Computed values

With r2SCAN+rVV10, we obtain for an unsupported (001) nanosheet comprising 4 cationic layers of t-HfO₂ (P42/nmc) (indexed on a 3.6 × 3.6 × 5.2 Å cell, bare) (remark: not checked against measurements) a parent-crystal ΔE vs. bulk monoclinic (P21/c) of 127.8 meV per cation.
With PBEsol on r2SCAN+rVV10 geometries, we obtain for a free-standing (110) film of 8 cation layers cut from tetragonal (P42/nmc) Hf0.5Zr0.5O2 (indexed on a 3.6 × 3.6 × 5.2 Å cell, Hf and Zr in alternate planes, with 2 × (O replaced by 2 F) on each face per 26 Å² cell) (remark: not checked against measurements) a parent-crystal ΔE vs. bulk monoclinic (P21/c) of 106.6 meV per cation.
Calculations on a free-standing (010) slab of polar orthorhombic (Pca21) ZrO₂ with 6 cation layers (polar axis c, with 2 × (O replaced by 2 F) on each face per 27 Å² cell) with LDA on r2SCAN+rVV10 geometries (remark: not checked against measurements) yield a parent-crystal ΔE vs. bulk monoclinic (P21/c) of 40.1 meV per cation.